Calculated properties

* La2AlGaO6 (R-3): DFT-PBEsol ΔE_mix vs. R-3c LaGaO3 and R-3c LaAlO3 3.860 meV per atom